First-principles data

crystal & symmetry & system & functional & remark & result \\
\hline
amorphous oxide with a metal composition of In:Ga:Zn = 2:1:2 & - & O atom (bonded to 1 In and 2 Zn; 2.69 Å from the defect) at interstitial H (charge -1; as a hydroxyl; nearest metals Zn at 2.6 Å, In at 2.7 Å, In at 2.7 Å, Zn at 2.9 Å and In at 2.9 Å) & HSE06 on r2SCAN geometries & such values missed their lab check; a learned potential made the glass; it may ionize in a larger cell; metals trap two of the electrons, and in HSE06 such forms are almost never as stable as charge +1 & ¹⁷O C_Q 3.75 MHz \\
the reaction SiH3Cl* → SiH2Cl* + H* on W(110) & - & - & rev-vdW-DF2 & this method missed its lab check; it probably has a faster way to split & forward activation barrier from the adsorbed reactant 0.02 eV; apparent activation barrier, referenced to the gas-phase reactant -2.72 eV \\
isolated neutral H–Cr diatomic system & - & energetically lowest electronic state obtained & scalar-relativistic r2SCAN & - & highest occupied orbital eigenvalue ε$_H$ at 0.25 Å -3.26 eV; highest occupied orbital eigenvalue ε$_H$ at 0.3 Å -3.16 eV; highest occupied orbital eigenvalue ε$_H$ at 0.35 Å -3.09 eV; highest occupied orbital eigenvalue ε$_H$ at 0.4 Å -3.05 eV; highest occupied orbital eigenvalue ε$_H$ at 0.45 Å -3.00 eV; highest occupied orbital eigenvalue ε$_H$ at 0.5 Å -2.98 eV \\
AgTe3 & Im-3m & r2SCAN structure & HSE06 + Boltzmann transport with a constant mean free path & the same calculation in r2SCAN missed its lab check; without dispersion, so weakly bound layers or chains may lie too far apart; the lattice has imaginary phonons at 295 K in one or more functionals & ordinary Hall coefficient for ω$_{cτ}$ ≪ 1 at 295 K (R$_H$ < 0 for electrons) -0.449 ×10⁻¹⁰ m³/C \\
isolated neutral F–K diatomic system & - & lowest state found, head-on (180° c.m. scattering), c.m. energies & scalar-relativistic Hartree-Fock & not checked against measurements & internuclear separation at closest approach for E = 1000 eV 0.3668 Å; internuclear separation at closest approach for E = 3000 eV 0.2245 Å \\
C on B's site beside C on N's site in free-standing monolayer h-BN & - & - & hybrid DFT (HSE06) & not checked against measurements & E$_{bind}$ (neutral defects, energy released on pairing) 4.08 eV \\
fcc Rh & - & Zn-vacancy complex (ZnRh–VRh), in the energetically most favorable arrangement on its migration route & RPBE & a rival form or path lies close; the same calculation in PBEsol missed its lab check & relaxation volume -4.4 Å^3 \\
bare Ir(111) & - & Si atom (in Cl2Si; bonded to 2 Cl, and to 3 Ir of the surface) of reacted SiH2Cl2 (split into Cl2Si (on Ir) and 2 × H (on Ir)), coverage 0.98 per nm² & RPBE ΔSCF on r2SCAN+rVV10 geometries & its lab check passed, but had no case like this; other products may be lower & binding energy E$_b$ of the silicon 2p3/2 level with respect to the Fermi energy after calibration to one experimental line 100.64 eV \\
NO adsorbed on Mo(111) & - & surface cell area 1.2 nm² & r2SCAN+rVV10//rev-vdW-DF2 & the surface itself rearranges; at best metastable in rev-vdW-DF2 & average adsorption energy per adsorbate at a coverage of 11.6 nm⁻² (negative if bound) -3.02 eV; average adsorption energy per adsorbate at a coverage of 15.0 nm⁻² (negative if bound) -2.72 eV \\
Ti_Ni substitutional defect at the (110) twin boundary of MnP-type NiSi & - & 1.47 at/nm² of solute & r2SCAN + Landauer transport & this method missed its lab check on pure metals' clean boundaries; may not be converged & RA_doped − RA_clean 0.48 fΩ m²; areal resistance 1.65 fΩ m²; average electron reflection coefficient 49.9 %; G/A (Landauer) 0.3029 ×10¹⁵ S/m² \\
gaseous SCl3 & - & name: sulfur trichloride & ωB97X-D3(BJ) & - & vibrational zero-point energy 0.107 eV \\
Heusler Cu2TiIn & Fm-3m & - & PBEsol + Boltzmann transport with electron-phonon scattering & the same calculation in r2SCAN missed its lab check & resistivity due to electron-phonon scattering at 295 K 18.7 uOhm cm; electron mean free path at 295 K, ρλ/ρ$_{ph}$ 6.53 nm \\